With a learned potential, which relaxed it where DFT didn't, we obtain for Li3Sc3AlGe2 [P-62m] a MLIP equilibrium volume V0 of 17.88 Å^3/atom, a formation energy after relaxation with a machine-learned potential only of -0.534 eV atom⁻¹ and a distance to the convex hull for the structure optimised solely with a machine-learnt potential of 37 meV/atom.

Calculations on Zr2CuBe3 [Imm2] with a learned potential, which relaxed it where DFT didn't yield a MLIP equilibrium volume V0 of 14.02 Å^3/atom, a formation energy after relaxation with a machine-learned potential only of -0.118 eV atom⁻¹ and a distance to the convex hull for the structure optimised solely with a machine-learnt potential of 83 meV/atom.

Calculations on LuRhGe3 [I4mm] with a learned potential, which relaxed it where DFT didn't yield a MLIP equilibrium volume V0 of 18.26 Å^3/atom, a formation energy after relaxation with a machine-learned potential only of -0.546 eV atom⁻¹ and a distance to the convex hull for the structure optimised solely with a machine-learnt potential of 120 meV/atom.

Calculations on NaRh4Si6 [P-6m2] with a learned potential, which relaxed it where DFT didn't yield a MLIP equilibrium volume V0 of 14.33 Å^3/atom, a formation energy after relaxation with a machine-learned potential only of -0.507 eV atom⁻¹ and a distance to the convex hull for the structure optimised solely with a machine-learnt potential of 101 meV/atom.